{"formula": "In-Ga-Zn oxide (amorphous, 3:1:1 metal atomic ratio)", "case": "In atom (neighbours O at 2.20, 2.22, 2.26, 2.28, 2.29, 2.30 and 2.50 Å; nearest metal In at 3.10 Å; 4.39 Å from the defect) at an O vacancy (charge +1; the missing O was bonded to 3 In; nearest metals In at 2.0 Å, In at 2.1 Å, In at 2.3 Å, In at 3.3 Å and Ga at 3.6 Å)", "xc": "LAK on r2SCAN geometries", "remark": "not checked against measurements; a learned potential made the glass; it may ionize in a larger cell; the isotropic part lacks core polarization; this form is never the stable one in HSE06", "A_iso(¹¹⁵In) [MHz]": 146, "smallest-magnitude eigenvalue of the In-115 hyperfine matrix [MHz]": 145, "A_mid(¹¹⁵In) (hyperfine principal value of intermediate magnitude) [MHz]": 146, "strongest principal hyperfine coupling to the indium-115 nucleus [MHz]": 148}
{"formula": "excess Sb atom dissolved in methylated organosilicate (SiCOH), one –CH3 per Si", "case": "charge state +1, EF at midgap, averaged over the lowest-energy site of each cell", "xc": "DD-PBE0 on r2SCAN geometries", "remark": "not checked against measurements; the glass is a bond-switching model", "incorporation energy relative to an isolated Sb atom [eV]": 0.36}
{"formula": "reaction Ti(C2H5)Br3* + H* → TiBr3* + C2H6* on Al-terminated γ-TiAl(110)", "xc": "RPBE//rev-vdW-DF2", "remark": "a much lower path may exist", "ETS − EIS, with the reactants adsorbed separately as the initial state [eV]": 1.12}
{"formula": "one Bi atom on free-standing graphene with a divacancy rebuilt as three pentagons and three heptagons", "xc": "rev-vdW-DF2 on r2SCAN+rVV10 geometries", "remark": "not checked against measurements; assumes that the spin changes freely", "penetration barrier through the sheet from the landing site [eV]": 8.30}